First-principles data

Q: What does r²SCAN+rVV10 give for C7H8BrCuNO (P-1)?
A: The valence-band separation Ev1 − Ev2 within the VBM spin channel is 0.01 eV.

Q: What does r2SCAN give for Ca2Ir3As4 (Fmmm)?
A: The interband imaginary permittivity ε″ at 0.5 eV is 12, the interband imaginary permittivity ε″ at 0.75 eV is 7.4, the interband imaginary permittivity ε″ at 1 eV is 13, the interband imaginary permittivity ε″ at 1.25 eV is 11, the interband imaginary permittivity ε″ at 1.5 eV is 13 and the interband imaginary permittivity ε″ at 2 eV is 17.

Q: What does r2SCAN give for Pt9RhNi2 (P4/mmm)?
A: The volume is 14.5 A^3/atom.

Q: What does r²SCAN shifted to the HSE06 gap give for PdMg2H4 (C2/c)?
A: The theoretical E_onset − Eg is 0.42 eV, the photon energy at which the direct absorption coefficient reaches 10 μm⁻¹ is 3.09 eV, the coefficient of direct absorption for 589 nm light is 0.00 per μm and the maximum theoretical PV efficiency for a 0.5-micrometer-thick absorber (direct absorption only) is 5.1 %.

Q: What does r²SCAN+rVV10 give for PdBa3As (P2_1/c)?
A: The nearest-neighbour Pd–Pd distance is 2.98 angstrom, the minimum Ba–Pd interatomic distance is 3.13 angstrom and the minimum Ba–As interatomic distance is 3.26 angstrom.

Task: estimate the r2SCAN result for Sc4Rh3Pd (R-3m).
Answer: 11 component of the elastic stiffness tensor in Voigt notation 197 GPa, 12 component of the elastic stiffness tensor in Voigt notation 123 GPa, 13 component of the elastic stiffness tensor in Voigt notation 106 GPa, 33 component of the elastic stiffness tensor in Voigt notation 214 GPa, 44 component of the elastic stiffness tensor in Voigt notation 26.0 GPa and 14 component of the elastic stiffness tensor in Voigt notation -19.9 GPa

Task: estimate the r²SCAN+U result for UTl2NaCl6 (C2/m).
Answer: valence-band separation Ev1 − Ev2 within the VBM spin channel 0.00 eV and splitting between the highest spin-up and highest spin-down valence states 2.88 eV

Q: What does HSE06 give for PdK2Sb2 (Cmcm)?
A: The theoretical VBM–CBM gap is 1.20 eV.

Q: What does r2SCAN give for Rh6MgGe4 (P-6m2)?
A: The minimum Rh–Ge interatomic distance is 2.43 angstrom and the minimum Mg–Rh interatomic distance is 3.04 angstrom.

Q: What does r²SCAN+U give for IrNiO4 (I4_1md)?
A: The (ρλ)_max (worst transport axis) is 42.0 ×10⁻¹⁶ Ω m² and the degree of spin polarization of the current is 16 %.

Q: What does r2SCAN give for VNp3Na4S8 (R-3m)?
A: The Np local moment is 3.39 Bohr magnetons and the V local moment is -2.45 Bohr magnetons.

Task: estimate the r2SCAN result for GaPd9Zr2 (P4/mmm).
Answer: density of electronic states at εF 0.20 per eV per atom

Q: What does r²SCAN+U give for W2SnMnLi4O12 (P1)?
A: The volume is 9.9 A^3/atom.

Q: What does r2SCAN give for Ga2Sc (I4_1/amd)?
A: The R(450 nm) is 59 %, the R(550 nm) is 63 %, the R(633 nm) is 62 % and the R(650 nm) is 61 %.

Task: estimate the r2SCAN result for Cr2Al (P-3m1).
Answer: Bader volume averaged over Cr sites 14.2 Å^3 and Bader volume averaged over Al sites 11.9 Å^3

Q: What does r2SCAN give for AlGa2Ni9 (P4/mmm)?
A: The (ρλ)_max (worst transport axis) is 14.2 ×10⁻¹⁶ Ω m² and the degree of spin polarization of the current is 4 %.

Q: What does r2SCAN give for Rh4Mg4La3 (Immm)?
A: The R(450 nm) is 56 %, the R(550 nm) is 59 %, the R(633 nm) is 61 % and the R(650 nm) is 60 %.

Q: What does r²SCAN+rVV10 give for ZnCeBa2S5 (Cmc2_1)?
A: The c-axis hole effective mass is 0.78 m0, the mh* (∥ a) is 1.1 m0 and the hole effective mass along [010] is 26 m0.

Q: What does r²SCAN+U give for 2H-silver ferrite (P6_3/mmc)?
A: The conduction-band effective mass is 1.10 m0.

Q: What does r2SCAN give for Au3Sb (Pm-3m)?
A: The nearest-neighbour Au–Au distance is 3.02 angstrom and the minimum Au–Sb interatomic distance is 3.02 angstrom.

Q: What does r²SCAN+rVV10 give for C15H10Cl2N4O2 (P-1)?
A: The density-of-states mass of conduction electrons is 6.8 m0, the effective density of states at the conduction band edge at 300 K is 4.4e+20 per cm³, the energy difference between the first and second conduction bands is 0.00 eV, the effective mass of a hole (m*h) is 9.9 m0, the mh* (DOS) is 9.8 m0 and the effective DOS Nv (T = 300 K) is 7.7e+20 per cm³.

Task: estimate the HSE06 result for Ni5HfO10B2 (Pnma).
Answer: theoretical band gap in the presence of spin-orbit coupling 4.54 eV

Task: estimate the r2SCAN result for Pt6NiBa2Si (R-3m).
Answer: minimum Pt–Si interatomic distance 2.44 angstrom, minimum Ni–Pt interatomic distance 2.47 angstrom and minimum Ba–Ni interatomic distance 2.99 angstrom

Q: What does r2SCAN give for Pd4MnSr2Ge3 (P-4m2)?
A: The Vzz(Sr) is 1.23 ×10²¹ V/m², the Sr quadrupolar asymmetry parameter ηQ is 0.36, the Sr NQCC (absolute value) is 9.04 MHz, the maximum strontium nuclear quadrupole resonance (NQR) frequency is 1.49 MHz, the Vzz(Mn) is 3.20 ×10²¹ V/m² and the Mn quadrupolar asymmetry parameter ηQ is 0.00.